DFT results

MnIrCoAl (110) surface (F-43m, #216), 10.3 Å film / LDA / work function 5.1 eV
La3Co3Sb (P63/m), Ge substituting for Sb, 1 in 4 / r2SCAN / mean distance from the doped site to its 9 nearest neighbours 3.395 Å / change in volume per atom -0.787 %
CaCu$_2$GeSe$_4$ (I-42m, #121) / LDA / hole mass (harmonic mean over directions) 0.688 m_e
LuAu$_3$ (100) surface (Pmmn, #59), 7.4 Å film / r2SCAN / work function 4.2 eV
PbFCl-type EuOCl (P4/nmm), F substituting for O, 1 in 8 / optPBE-vdW (remark: doubtful: it includes the strain energy of another functional's geometry) / substitution energy -2.4 eV
D019 Mn$_3$Ga (P6$_3$/mmc, #194) / BLYP (remark: not the ground state) / density of states within about 0.4 eV of the Fermi level 1.214 states/eV per atom / spin polarisation near the Fermi level -4.52 % / largest spin moment on one atom 2.912 μB [experiment: ordered moment 2.4 μB (D0_19, for Mn)]
Ca2PN3 (Cmce), (001) surface, 16.8 Å film / LDA / ionization potential 4.5 eV
CuGa$_3$As$_2$Se$_2$ (P-4m2, #115), $\mathrm{Bi_{As}}$ center, 1 in 8 / optB88-vdW (remark: doubtful: it includes the strain energy of another functional's geometry) / substitution energy 1.2 eV
PoSe (P4/mmm, #123) / PBEsol+SOC (remark: doubtful: it includes the strain energy of another functional's geometry) / energy of mixing from Po and Se in the Pm-3m structure -20.05 meV/atom
PdAu$_2$Sn$_4$ (010) surface (C2/m, #12), 4.2 Å film / PBEsol / density of states within about 0.2 eV of the Fermi level 0.586 states/eV per atom
SrGe$_2$As$_2$ (R-3m, #166), 2D sheet, 3 layers / rev-vdW-DF2 / work function 4.2 eV
SrCaZnAs$_2$ (010) surface (Cmc2$_1$, #36), 8.2 Å film / r2SCAN+D4 / surface energy 0.9 J/m2